First-principles data

Ta<sub>3</sub>Ni<sub>4</sub>Si<sub>4</sub> (#71) by r²SCAN → reflectance at a wavelength of 450 nm 47 %, reflectance at a wavelength of 550 nm 48 %, reflectance at a wavelength of 633 nm 47 %, reflectance at a wavelength of 650 nm 48 %
Pd<sub>3</sub>Sb (#139) by r²SCAN → reflectance at a wavelength of 450 nm 60 %, reflectance at a wavelength of 550 nm 65 %, reflectance at a wavelength of 633 nm 66 %, reflectance at a wavelength of 650 nm 66 %
Ba2GaBi4 (I4/mmm) by r2SCAN+rVV10 → reflectance at a wavelength of 450 nm 63 %, reflectance at a wavelength of 550 nm 64 %, reflectance at a wavelength of 633 nm 69 %, reflectance at a wavelength of 650 nm 70 %
LaYNi4In2 (Pmm2) by r²SCAN → reflectance at a wavelength of 450 nm 53 %, reflectance at a wavelength of 550 nm 55 %, reflectance at a wavelength of 633 nm 54 %, reflectance at a wavelength of 650 nm 55 %
V<sub>3</sub>MnAl<sub>2</sub> (#99) by r²SCAN → reflectance at a wavelength of 450 nm 52 %, reflectance at a wavelength of 550 nm 53 %, reflectance at a wavelength of 633 nm 54 %, reflectance at a wavelength of 650 nm 54 %
LaPt2P2 (P4/nmm) by r²SCAN → reflectance at a wavelength of 450 nm 42 %, reflectance at a wavelength of 550 nm 41 %, reflectance at a wavelength of 633 nm 46 %, reflectance at a wavelength of 650 nm 46 %
TaVW<sub>2</sub> (#225) by r²SCAN → reflectance at a wavelength of 450 nm 56 %, reflectance at a wavelength of 550 nm 56 %, reflectance at a wavelength of 633 nm 56 %, reflectance at a wavelength of 650 nm 56 %
Ti<sub>3</sub>Te (#221) by r²SCAN → reflectance at a wavelength of 450 nm 50 %, reflectance at a wavelength of 550 nm 57 %, reflectance at a wavelength of 633 nm 57 %, reflectance at a wavelength of 650 nm 58 %
Mg<sub>5</sub>Rh<sub>2</sub>Ag (#55) by r²SCAN → reflectance at a wavelength of 450 nm 53 %, reflectance at a wavelength of 550 nm 51 %, reflectance at a wavelength of 633 nm 52 %, reflectance at a wavelength of 650 nm 53 %
Th<sub>2</sub>NbB<sub>6</sub>C<sub>3</sub> (#191) by r²SCAN → reflectance at a wavelength of 450 nm 40 %, reflectance at a wavelength of 550 nm 42 %, reflectance at a wavelength of 633 nm 55 %, reflectance at a wavelength of 650 nm 54 %
Pt8B2P (C2/m) by r²SCAN → reflectance at a wavelength of 450 nm 54 %, reflectance at a wavelength of 550 nm 55 %, reflectance at a wavelength of 633 nm 54 %, reflectance at a wavelength of 650 nm 54 %
Rb<sub>9</sub>Au<sub>3</sub>O<sub>2</sub> (#164) by r²SCAN → reflectance at a wavelength of 450 nm 9 %, reflectance at a wavelength of 550 nm 5 %, reflectance at a wavelength of 633 nm 5 %, reflectance at a wavelength of 650 nm 6 %
Ni<sub>3</sub>IrGa<sub>4</sub> (#139) by r²SCAN → reflectance at a wavelength of 450 nm 44 %, reflectance at a wavelength of 550 nm 46 %, reflectance at a wavelength of 633 nm 47 %, reflectance at a wavelength of 650 nm 48 %
PtAg<sub>6</sub>Au<sub>5</sub> (#12) by r²SCAN → reflectance at a wavelength of 450 nm 50 %, reflectance at a wavelength of 550 nm 63 %, reflectance at a wavelength of 633 nm 72 %, reflectance at a wavelength of 650 nm 73 %
Sr2Ru2As2N (C2/m) by r²SCAN → reflectance at a wavelength of 450 nm 41 %, reflectance at a wavelength of 550 nm 46 %, reflectance at a wavelength of 633 nm 44 %, reflectance at a wavelength of 650 nm 45 %
Mg<sub>3</sub>Cu<sub>2</sub>AgIn<sub>3</sub> (#189) by r²SCAN → reflectance at a wavelength of 450 nm 82 %, reflectance at a wavelength of 550 nm 80 %, reflectance at a wavelength of 633 nm 76 %, reflectance at a wavelength of 650 nm 75 %
La<sub>3</sub>GaSn<sub>6</sub> (#65) by r²SCAN → reflectance at a wavelength of 450 nm 55 %, reflectance at a wavelength of 550 nm 56 %, reflectance at a wavelength of 633 nm 60 %, reflectance at a wavelength of 650 nm 60 %
CaZnGe (#62) by r²SCAN → reflectance at a wavelength of 450 nm 58 %, reflectance at a wavelength of 550 nm 53 %, reflectance at a wavelength of 633 nm 50 %, reflectance at a wavelength of 650 nm 50 %
Ca<sub>2</sub>Rh<sub>5</sub>Sn<sub>4</sub> (#69) by r²SCAN → reflectance at a wavelength of 450 nm 45 %, reflectance at a wavelength of 550 nm 51 %, reflectance at a wavelength of 633 nm 55 %, reflectance at a wavelength of 650 nm 57 %
Hf<sub>2</sub>Zr<sub>2</sub>O (#123) by r²SCAN → reflectance at a wavelength of 450 nm 59 %, reflectance at a wavelength of 550 nm 61 %, reflectance at a wavelength of 633 nm 58 %, reflectance at a wavelength of 650 nm 57 %
MnCoGa<sub>2</sub> (#123) by r²SCAN → reflectance at a wavelength of 450 nm 46 %, reflectance at a wavelength of 550 nm 45 %, reflectance at a wavelength of 633 nm 47 %, reflectance at a wavelength of 650 nm 47 %
SrPtAl (Pbcm) by r²SCAN → reflectance at a wavelength of 450 nm 57 %, reflectance at a wavelength of 550 nm 52 %, reflectance at a wavelength of 633 nm 47 %, reflectance at a wavelength of 650 nm 47 %
zirconium monogermanide (ZrGe) (#225) by r²SCAN → reflectance at a wavelength of 450 nm 46 %, reflectance at a wavelength of 550 nm 49 %, reflectance at a wavelength of 633 nm 54 %, reflectance at a wavelength of 650 nm 55 %
Sc2ZnIn3 (Fmmm) by r²SCAN → reflectance at a wavelength of 450 nm 50 %, reflectance at a wavelength of 550 nm 52 %, reflectance at a wavelength of 633 nm 55 %, reflectance at a wavelength of 650 nm 55 %